At the optB88-vdW//rev-vdW-DF2 level, the surface reaction Si<sub>2</sub>H<sub>6</sub>_ads → SiH<sub>3</sub>SiH<sub>2</sub>_ads + H_ads on Ru(0001) with 11.8 × 10¹⁴ cm⁻² of preadsorbed O (in-plane cell area 1.02 nm²) (remark: the same calculation in rev-vdW-DF2 missed its lab check on clean surfaces' barriers; it may split as it lands) shows an energy barrier for the surface reaction from the adsorbed initial state of 0.16 eV.